Calculated properties

## Rb2YScS4 in R-3m
Meep, on r²SCAN with the gap of HSE06 results
wire-grid polarization extinction ratio (PER) at 193 nm: 31.0 dB
transmittance of the wire-grid polarizer at 193 nm: 31 %

## manganese scandium oxide Mn3ScO6 in #2
Meep, on r²SCAN with the gap of HSE06 results
wire-grid polarization extinction ratio (PER) at 193 nm: 40.0 dB
transmittance of the wire-grid polarizer at 193 nm: 26 %

## In2Ga2TeSe3Cl4 in #1
Meep, on r²SCAN with the gap of HSE06 results
wire-grid polarization extinction ratio (PER) at 193 nm: 41.3 dB
transmittance of the wire-grid polarizer at 193 nm: 26 %

## HgIn2Se2Br3 in #2
Meep, on r²SCAN+rVV10 with the gap of HSE06 results
wire-grid polarization extinction ratio (PER) at 193 nm: 34.3 dB
transmittance of the wire-grid polarizer at 193 nm: 27 %